Formula; Symmetry; Functional; Remark; Formation enthalpy [eV atom⁻¹]
Al4BAs4Sb; R3m; SevenNet-0 (machine-learned potential); -; -0.18
ordered In1.5Al0.5O3; P-6m2; MACE-MPA-0 (machine-learned potential); -; -2.01
Ca2AsH; P-3m1; PBEsol; -; -0.67
Sc3Zn4Si2; P-62m; PET-MAD-S 1.6 (machine-learned potential); -; -0.64
K3NaO2; P-4m2; HSE06; -; -1.00
ordered Sc0.4In0.2Al0.4N; R-3m; SCAN; doubtful: it includes the strain energy of another functional's geometry; -1.38
BaSrCa2P2O; I4mm; r2SCAN; -; -1.92
Y2AgGe; Amm2; r2SCAN+rVV10; -; -0.69